Computed values

Q: What does DFT (r2SCAN) give for a free-standing 0.66 nm thick (112) film of NbP [I41md] ([11-1] transport at 300 K, asymmetrically terminated film of 6 atomic planes, Nb-terminated top side decorated with ordered F adatoms at an areal density of 3.4 nm⁻²) (remark: not checked against measurements; magnetic here, unlike the bulk, perhaps spuriously; functionals differ widely on its moments; another spin state competes)?
A: The ballistic conductance per width (Fermi level shifted by -0.2 eV) is 1.96 G₀/nm, the ballistic conductance per width (Fermi level shifted by -0.1 eV) is 1.57 G₀/nm, the ballistic conductance per width (Fermi level shifted by +0.1 eV) is 1.20 G₀/nm and the ballistic conductance per width (Fermi level shifted by +0.2 eV) is 1.42 G₀/nm.

Task: estimate the DFT (r2SCAN) result for a free-standing 0.21 nm thick (100) film of Mo2N [I41/amd] (1 monolayer, 300 K, transport along [001]) (remark: not checked against measurements; magnetic here, unlike the bulk, perhaps spuriously).
Answer: ballistic conductance per width 3.02 G₀/nm, ballistic conductance per cross-sectional area 1.10 ×10¹⁵ S/m², ratio to the bulk's ballistic conductance per area 1.29, ratio to the bulk's conductivity (at the same constant relaxation time) 1.15 and share of the ballistic conductance in the better-conducting spin channel 50 %